Calculated properties

the reaction AlF2* → AlF* + F* on Al-terminated Al3Ti(110) was studied in optB88-vdW//rev-vdW-DF2 (remark: this method puts whole depositions too far uphill), where its reaction energy (each species adsorbed separately) equals 0.55 eV.
the reaction SiHOH* → SiOH* + H* on Mo(111) was studied in rev-vdW-DF2 (remark: this method missed its lab check), where its activation barrier from the adsorbed reactant equals 0.12 eV.